Al(CH3)3(ads) → Al(CH3)2(ads) + CH3(ads) on the Al-terminated (110) surface of Al3Ta at a N(CH3)2 precoverage of 3.6 nm⁻², 1.4 nm² cell
functional: harmonic transition-state theory on RPBE//rev-vdW-DF2
remark: the saddle has no imaginary mode on a rigid slab; the layer rearranges into a higher form than its reference, and a lower one may exist; the barrier may be too low, as DFT didn't follow the whole path; the saddle is mainly another motion than the bond's breaking
decadic logarithm of the reactive sticking coefficient at 300 °C in the absence of blocking by the layer: -22.8